{"formula": "Sr2GdOsO6", "sg": "C2/m", "xc": "r2SCAN", "calculated least direct gap [eV]": 1.13}
{"formula": "LiOsMoO6", "sg": "P42nm", "xc": "r2SCAN+U", "calculated least direct gap [eV]": 0.77}
{"formula": "ZnMnO2", "sg": "P-4m2", "xc": "r2SCAN+U", "calculated least direct gap [eV]": 1.11}
{"formula": "LiCoSe2", "sg": "P-3m1", "xc": "HSE06", "calculated least direct gap [eV]": 1.74}
{"formula": "LiAgCu2I4", "sg": "P-42m", "xc": "HSE06", "calculated least direct gap [eV]": 3.07}
{"formula": "Na2Ba2ZrO5", "sg": "P4/mmm", "xc": "HSE06", "calculated least direct gap [eV]": 4.26}
{"formula": "NaFe4S4", "sg": "Cmmm", "xc": "HSE06", "calculated least direct gap [eV]": 0.83}
{"formula": "Tl2Pb(SeO4)2", "sg": "R-3m", "xc": "HSE06", "calculated least direct gap [eV]": 5.06}
{"formula": "RbNbO3", "sg": "Cmcm", "xc": "r2SCAN", "calculated least direct gap [eV]": 4.78}
{"formula": "Li2DyErSe4", "sg": "R-3m", "xc": "HSE06", "remark": "4f levels left out", "calculated least direct gap [eV]": 3.16}
{"formula": "LiBeAs", "sg": "P4/nmm", "xc": "HSE06", "calculated least direct gap [eV]": 1.91, "density [g/cm³]": 3.52, "energy above competing phases [meV/atom]": -125, "experiment": "density 3.41 g/cm³ (ZrSiS type, single crystal)"}
{"formula": "caesium hexafluorotantalate", "sg": "R-3", "xc": "HSE06", "calculated least direct gap [eV]": 8.74, "density [g/cm³]": 4.40, "energy above competing phases [meV/atom]": -72}